{"formula": "the reaction SiH2I2* → SiH2I* + I* on Si-terminated tetragonal MoSi2(112) precovered with 5.6 I per nm²", "case": "1.24 nm² cell", "xc": "harmonic transition-state theory on RPBE//rev-vdW-DF2", "remark": "the barrier may be far too high, as the path may not begin at the reactant's lowest pose; the surface itself rearranges; the layer rearranges into a higher form than its reference, and a lower one may exist; the search may have missed a lower arrangement of the layer", "log10 of the reaction probability per collision from the gas (300 °C, if the layer doesn't block it)": -28.7}
{"formula": "unfunctionalized GaN(10-10)", "case": "ordered monolayer of the alcohol C4H10O (R-OH → RO* + H*, R = butyl, H* on a surface anion), 3.04 molecules per nm², 1 per cell", "xc": "rev-vdW-DF2", "number of gauche bonds in the tails [per cell]": 0, "mean number of bonds to the surface [per molecule]": 1, "bond length from the molecule's O to the surface's Ga [Å]": 1.84}
{"formula": "Ce-alloyed CaTiO3 perovskite with 1 Ce on the Ti sublattice per 8 formula units", "case": "stress-free, space group P1, pseudocubic axes a ≤ b ≤ c", "xc": "DFT (PBEsol)", "remark": "not checked against measurements; includes local shifts around the defects", "mean polar displacement of Ti along a [Å]": 0.015, "mean polar displacement of Ti along b [Å]": 0.081, "mean polar displacement of Ti along c [Å]": 0.013}
{"formula": "monoclinic zirconium(IV) oxide", "sg": "#14", "case": "Os_{Zr}, charge -1, spin 1/2, about C1 symmetry, nucleus: O with 3 Zr at 2.14 to 2.29 Å and 1 Os at 2.21 Å, 2.21 Å from the atom with the most spin", "xc": "DD-PBE0 on HSE06 geometries", "isotropic ¹⁷O hyperfine coupling a [MHz]": -4.00, "axial ¹⁷O hyperfine coupling b (A∥ = a + 2b) [MHz]": -2.29, "quadrupole coupling eQVzz/h of ¹⁷O [MHz]": -2.50, "net spin on the atom (in its Voronoi cell) [electrons]": 0.015}
{"formula": "tantalum(III) nitride", "sg": "#189", "case": "vacancy-mediated migration of Bi, on Ta's site, paired with a vacancy of Ta", "xc": "DFT (r2SCAN)", "remark": "not checked against measurements; may not be converged with the cell's size", "solute-vacancy binding energy (positive if they attract) [eV]": 0.08}
{"formula": "[WO2(C2HO4)(C2O4)(OH)]2- in aqueous media", "case": "distorted octahedral, singlet, ligand bound by 3 carboxyl O, protonated at carboxyl O; ligand, in any protonation state: oxalate", "xc": "ωB97M-V/SMD//B3LYP-D4 with no outer waters", "lowest Wiberg bond order from W to the ligand's carboxyl O": 0.24, "highest Wiberg bond order from W to the ligand's carboxyl O": 0.47, "lowest Wiberg bond order from W to oxo": 1.60, "highest Wiberg bond order from W to oxo": 1.68, "Wiberg bond order from W to hydroxide": 0.86}
{"formula": "gas-phase dissociative electron attachment e⁻ + TiEt4 → TiEt3⁻ (rearranged) + C2H5", "xc": "ωB97M-V//ωB97X-D3(BJ)", "remark": "not checked against measurements; a ground state's spin is unsure", "thermochemical threshold energy at 0 K [eV]": 2.03}
{"formula": "aluminium nitride", "sg": "#186", "case": "ordered B-for-Al substitution (1 per 8 Al sites), wurtzite structure, neutral Al7BN8 cell of symmetry P3m1, in tension along [0001], other stresses relaxed", "xc": "DFT (r2SCAN)", "remark": "the structure may change to another form before the highest stress", "distance between the B-N neighbours that the load stretches most (at 11.6% tensile strain) [Å]": 2.784, "distance between the B-N neighbours that the load stretches most (at 12.8% tensile strain) [Å]": 3.017, "distance between the B-N neighbours that the load stretches most (at 13.4% tensile strain) [Å]": 3.132, "distance between the B-N neighbours that the load stretches most (at 13.8% tensile strain) [Å]": 3.208, "distance between the B-N neighbours that the load stretches most (at 14.1% tensile strain) [Å]": 2.992}
{"formula": "neutral aqueous hydrolysis of SiF3–N(CH3)2 (a cluster mimicking SiCN) at the Si–N bond", "case": "3 further explicit waters, in pure water, associative path", "xc": "LC-ωPBE-D3(BJ)/SMD//B3LYP-D4", "remark": "this method missed its lab check; in ωB97M-V/SMD it lies below a neighboring minimum, so is no barrier from that side", "Gibbs energy of the third transition state relative to the separated reactants (2 H transfers, 25 °C) [kJ/mol]": 20.5}
{"formula": "(001)-oriented SrZrO3/BaZrO3 perovskite superlattice", "case": "1 and 1 cation planes in turn, stress-free, space group P21/m, pseudocubic axes a ≤ b", "xc": "PBEsol on r2SCAN+rVV10 geometries", "remark": "not checked against measurements; its symmetry isn't settled", "mean Born effective charge of Sr along a [e]": 2.48, "mean Born effective charge of Sr along b [e]": 2.58, "mean Born effective charge of Sr along c [e]": 2.61, "mean Born effective charge of Ba along a [e]": 2.61, "mean Born effective charge of Ba along b [e]": 2.81, "mean Born effective charge of Ba along c [e]": 2.62}
{"formula": "a-InGaZnO (In:Ga:Zn = 1:4:1)", "case": "O atom (bonded to 3 Ga and 1 Zn; 2.92 Å from the defect) at interstitial H (charge +1; as a hydroxyl; nearest metals Zn at 2.5 Å, Ga at 2.5 Å, Ga at 2.6 Å, Zn at 2.6 Å and Ga at 2.7 Å)", "xc": "HSE06 on r2SCAN geometries", "remark": "such values missed their lab check; a learned potential made the glass", "quadrupole coupling C_Q of ¹⁷O [MHz]": 4.10}
{"formula": "Ru on the Cu site at the (112)[1-10] symmetric tilt grain boundary in θ-CuAl2", "case": "substituting on the most open Cu site, one solute atom per 0.83 nm²", "xc": "DFT (r2SCAN)", "remark": "not checked against measurements", "segregation energy from a substitutional site in bulk CuAl2 (negative if bound) [eV]": -0.41}
{"formula": "a 5-atom Ta cluster on Si(111), with one CH3 on each top Si atom", "case": "lowest form found, unreacted with the surface", "xc": "rev-vdW-DF2", "remark": "the same calculation in r2SCAN+rVV10 missed its lab check; includes a change of depth between the clusters; rests on an intact structure that is metastable against reacting with the surface", "energy to split into adsorbed clusters of 3 and 2 atoms [eV]": 7.47}
{"formula": "Rh(CF3C(O)CC(CF3)O)* → Rh* + CF3C(O)CC(CF3)O* on Rh(100)", "xc": "r2SCAN+rVV10//rev-vdW-DF2", "remark": "this method puts whole depositions too far uphill; a bond is so stretched that an adsorbate may be little more than its pieces; a ligand is bound by another atom than usual", "reaction energy (each species adsorbed separately) [eV]": -0.10}
{"formula": "(111) face of bare nickel", "case": "ordered monolayer of the phosphonic acid C12H24F3O3P (R-PO(OH)2 → RPO3H* + ½ H2, R = 12,12,12-trifluorododecyl), 3.21 molecules per nm², 1 per cell", "xc": "rev-vdW-DF2", "remark": "this kind of calculation missed its lab check; such tilts were far too large", "tilt of the tails from the surface normal [degrees]": 54}
{"formula": "[Ta(C3H2O4)(C3H3O4)(OH)3]⁻(aq)", "case": "distorted octahedral, singlet, ligand bound by 3 carboxyl O, protonated at carboxyl O; ligand, in any protonation state: malonate", "xc": "ωB97M-V/SMD//B3LYP-D4 with no outer waters", "intrinsic atomic orbital charge on Ta [e]": 2.00, "intrinsic atomic orbital charge on the C3H2O4 ligand [e]": -1.23, "intrinsic atomic orbital charge on the C3H3O4 ligand [e]": -0.66, "mean intrinsic atomic orbital charge per hydroxide ligand [e]": -0.37, "intrinsic atomic orbital charge on the most positive H [e]": 0.426}
{"formula": "gallium(III) antimonide", "sg": "#216", "case": "H_i at the Ga-terminated core of the 90° Shockley partial, Burgers vector 1/6⟨112⟩, line along ⟨110⟩, glide plane (111), core structure: glide set, with the double-period reconstruction, one defect per 17.3 Å of line", "xc": "HSE06 on r2SCAN geometries", "remark": "not checked against measurements; an electronic state is unsure", "most stable charge state (at the core, Fermi level at mid-gap) [e]": 1, "most stable charge state (in the bulk, Fermi level at mid-gap) [e]": 1, "transition level above the bulk valence band (+1/-1, in the bulk) [eV]": 0.49}
{"formula": "amorphous In-Zn oxide (In:Zn = 1:2)", "case": "O atom (bonded to 1 In and 3 Zn; 2.99 Å from the defect) at an O vacancy with one H 2.6 Å away (charge -1; as H on metal; the missing O was bonded to 2 In and 1 Zn; the metals nearest to the vacant site are Zn at 1.7 Å, In at 1.7 Å, In at 1.9 Å, In at 3.2 Å and Zn at 3.7 Å)", "xc": "LAK on r2SCAN geometries", "remark": "such values missed their lab check; a learned potential made the glass; metals trap two of the electrons, and in HSE06 such forms are almost never as stable as charge +1", "quadrupole coupling C_Q of ¹⁷O [MHz]": -2.32}
{"formula": "β-Si3N4(0001) with 6.0 Si-H and 6.0 NH per nm²", "case": "etch step (*N)2(*NH)SiH + HF(g) + NH3(g) → (*N)2SiHF···*NH2 + NH3(g) (HF adding across the Si-N back bond (to *NH), with NH3 as the proton's relay), 1.50 nm² cell", "xc": "transition-state theory on HSE06-D3(BJ)//r2SCAN+rVV10", "remark": "r2SCAN+rVV10 missed its lab check on barriers; the products lie above the transition state", "log10 of the rate constant of crossing the barrier in s⁻¹ (from the adsorbed state, 25 °C)": -8.0, "log10 of the rate constant of crossing the barrier in s⁻¹ (from the adsorbed state, 250 °C)": 0.1, "log10 of the rate constant of crossing the barrier in s⁻¹ (from the adsorbed state, 600 °C)": 4.5}
{"formula": "Ru at the coherent Σ3 (112)[1-10] twin STGB of W (bcc)", "case": "substituting for W, 2.71 solute atoms per nm²", "xc": "DFT (r2SCAN)", "shortest Ru-W distance [Å]": 2.68, "Bader charge of the Ru solute [e]": -0.74, "expansion normal to the boundary, relative to the clean one [Å]": -0.04}
{"formula": "α-cristobalite SiO2(101) with a single-silanol density of 4.9 nm⁻²", "case": "band of the skeletal bend at CH bonded to two C and Hf (mixed with the bend of CH bonded to two C and Hf; skeletal bend at Hf bonded to six C and two O; the highest in wavenumber of 3 such; one mode per cell) at the reacting site after the step O-H* + Hf(MeCp)2Me(OMe) → O-Hf(MeCp)Me(OMe)* + MeCpH, 1.6 nm² cell", "xc": "DFT (PBEsol)", "remark": "such values missed their lab check in r2SCAN+rVV10; the product may have lower forms", "harmonic wavenumber [cm-1]": 840}
{"formula": "hydroxylated monoclinic-phase HfO2 (-111), OH site density 2.3 per nm² terminal plus 2.3 per nm² bridging", "case": "reaction O-SiH2(NEt2)* + H2O → O-SiH2(OH)* + HNEt2 (co-reactant's ligand exchange; following O-H* + SiH2(NEt2)2 → O-SiH2(NEt2)* + HNEt2; the grafted Si is bonded to one O of the surface), 1.31 nm² cell", "xc": "r2SCAN+rVV10", "remark": "not checked against measurements", "adsorption energy before reaction (negative if bound) [eV]": -1.40, "reaction energy (from the separated reactants to the separated products) [eV]": -0.46, "reaction energy (from the separated reactants to the separated products, at the best site found) [eV]": -0.70}
{"formula": "OsAl", "sg": "#221", "case": "vacancy-mediated migration of Mn, on Os's site, paired with a vacancy of Os", "xc": "optB86b-vdW on r2SCAN geometries", "remark": "not checked against measurements; an upper bound; activation energies built on it missed their lab check", "migration barrier (in all three dimensions) [eV]": 2.82, "top of the highest hop in which the guest moves (above the lowest guest-vacancy pair) [eV]": 2.19}
{"formula": "single rhodium adatom at a close-packed step of Ag(100)", "xc": "transition-state theory on PBEsol with r2SCAN+rVV10's prefactor", "remark": "the same calculation in r2SCAN+rVV10 missed its lab check on barriers; the adatom is metastable, as it's lower once it enters or rearranges the surface", "rate per path of hopping on the terrace (25 °C) [s⁻¹]": 1.5e-06, "rate per path of hopping on the terrace (100 °C) [s⁻¹]": 0.0073, "rate per path of hopping on the terrace (250 °C) [s⁻¹]": 120, "rate per path of hopping on the terrace (400 °C) [s⁻¹]": 27000}